crystal  method  fundamental gap from vertex-corrected quasiparticle self-consistent GW [eV]  Eg^dir (QSGW + vertex) [eV]  experiment
wurtzite CdSe  QSGW with the vertex  2.06  2.06  band gap = 1.74 eV (hexagonal), band gap = 1.75 eV (wurtzite, 298 K)